Calculated properties

[G0W0@ωB97X-D3(BJ)//ωB97X-D3(BJ)] gaseous GeCl2(NH3), name: amminedichlorogermanium (remark: not checked against measurements): binding energy of occupied level 10, counted from the highest, with levels of like energy grouped = 23.7 eV, binding energy of occupied level 11, counted from the highest, with levels of like energy grouped = 24.4 eV, binding energy of occupied level 12, counted from the highest, with levels of like energy grouped = 29.9 eV